Simulation summary

Calculations on an O atom (bonded to 1 Ga and 3 Zn; 3.78 Å from the defect) at interstitial H (charge +1; as a hydroxyl; nearest metals Zn at 2.5 Å, Zn at 2.6 Å, Zn at 2.6 Å, In at 2.7 Å and In at 3.2 Å) in amorphous InGaZnO4 of low density (5.24 g/cm³) with LAK on r2SCAN geometries (remark: such values missed their lab check; a learned potential made the glass; includes a lasting rearrangement of the glass) yield a ¹⁷O quadrupole coupling constant (C_Q) of 2.51 MHz. Calculations on an O atom (bonded to 1 In and 2 Ga; 2.83 Å from the defect) at interstitial H (charge -1; as H on metal; nearest metals Zn at 1.6 Å, Ga at 1.8 Å, In at 3.1 Å, Ga at 3.2 Å and Ga at 3.2 Å) in amorphous In-Ga-Zn oxide (In:Ga:Zn = 1:2:1) with LAK on r2SCAN geometries (remark: such values missed their lab check; a learned potential made the glass; usually not the lowest form at this charge) yield a ¹⁷O quadrupole coupling constant (C_Q) of 5.90 MHz. With HSE06 on r2SCAN geometries, we obtain for an O atom (bonded to 3 In and 1 Zn; 3.37 Å from the defect) at an O vacancy (charge 0; the missing O was bonded to 3 In and 1 Zn; nearest metals In at 1.7 Å, In at 2.1 Å, Zn at 2.4 Å, In at 2.7 Å and Zn at 3.1 Å) in non-crystalline In–Ga–Zn oxide with [In]:[Ga]:[Zn] = 4:2:3 (remark: such values missed their lab check; a learned potential made the glass; it may ionize in a larger cell) a ¹⁷O quadrupole coupling constant (C_Q) of 2.85 MHz. With HSE06 on r2SCAN geometries, we obtain for an O atom (bonded to 1 In, 1 Ga and 1 Zn; to 2 Ga and 1 Zn without the defect; 1.77 Å from the defect) at an O vacancy (charge +2; the missing O was bonded to 2 In and 2 Ga; nearest metals In at 2.2 Å, In at 2.5 Å, Ga at 2.5 Å, Ga at 2.6 Å and In at 3.0 Å) in non-crystalline In–Ga–Zn oxide with [In]:[Ga]:[Zn] = 2:1:1 (remark: such values missed their lab check; a learned potential made the glass; includes a lasting rearrangement of the glass) a ¹⁷O quadrupole coupling constant (C_Q) of -4.86 MHz.